Within PET-OMat-S (machine-learned potential), ordered Sn0.125Si0.875 (space group Pmm2) is found to have a cell volume per atom of 22 Å³ per atom. Hg6SSe5 (space group P3m1) was studied in PET-OMat-S (machine-learned potential), where its cell volume per atom equals 30 Å³ per atom. Within MACE-MPA-0 (machine-learned potential), Ru2Rh (space group I4/mmm) is found to have a cell volume per atom of 14 Å³ per atom. ordered Zn0.5Cd0.5O (space group I-42d) (at a pressure of 12 GPa) was studied in HSE06, where its cell volume per atom equals 12 Å³ per atom.